First-principles data

| crystal | method | remark | result |
|---|---|---|---|
| the reaction Rh(cyclo[CH2CHCHCHCHCH])* → Rh* + cyclo[CH2CHCHCHCHCH]* on Rh(211) | rev-vdW-DF2 | - | Rh-C bond length in the transition state (breaking bond) 3.25 Å; ν‡ (magnitude of the imaginary frequency, fixed slab) 95 1/cm; q<sub>Bader</sub>(ads) at the TS -0.13 e; ZPE correction to E<sub>a</sub>,fwd -0.01 eV |
| reaction Rh(Cp)* + H* → Rh* + CpH* on Al/Rh-terminated RhAl(110) | rev-vdW-DF2 | the saddle has no imaginary mode on a rigid slab; the saddle is only one stage's, and another may be higher; DFT didn't follow the whole path | Rh-C bond length in the transition state (breaking bond) 3.56 Å; forming C-H bond distance at the TS 1.15 Å; q<sub>Bader</sub>(ads) at the TS -1.07 e; ZPE correction to E<sub>a</sub>,fwd 0.04 eV |